First-principles data

crystal & space group & case & theory & remark & result \\
\hline
hafnium vanadium selenide (HfVSe4) & P2/m & (100) plane strained biaxially by -0.75% & PBE+D3(BJ) & - & longest distance from Hf to its first shell of neighbours 2.627 Å; strain normal to the (100) plane 0.450 % \\
lanthanum yttrium lutetium oxide (La2YLuO6) & P3m1 & (0001) plane strained biaxially by -2% & r2SCAN & doubtful & hole mass (harmonic mean over directions) 2.027 m_e \\